{"formula": "ZnAl2SnO6", "sg": "P-3m1", "case": "+1% biaxial strain in the (0001) plane", "xc": "SevenNet-l3i5+D3(BJ) (machine-learned potential)", "remark": "without LO-TO splitting", "highest Γ-point phonon frequency [1/cm]": 870}
{"formula": "NaVO2", "sg": "R-3m, #166", "case": "biaxial ε_∥ = +1.5%, (001) plane", "xc": "SevenNet-l3i5+D3(BJ) (machine-learned potential)", "remark": "not the ground state; without LO-TO splitting", "highest Γ-point phonon frequency [1/cm]": 507}